{"formula": "Mg4TeSe2S", "sg": "Pmm2", "xc": "hybrid DFT (HSE06)", "calculated band gap E_g [eV]": 2.4}